Simulation summary

Compound, Symmetry, Case, Method, Remark, D(E) averaged from about 0.4 eV below to about 0.4 eV above E_F [states/eV per atom]
Al8Cu4Y, I4/mmm, +2% biaxial strain in the (100) plane, LDA, -, 0.292
NaSSbTe, Pmm2, at 2 GPa, PBE, doubtful, 0.218